Calculated properties

| Crystal | Symmetry | Method | Plasma frequency spread Δω<sub>p</sub> (max − min) [eV] |
|---|---|---|---|
| orthorhombic LaOTe<sub>2</sub> | #63 | r2SCAN+rVV10 | 8.36 |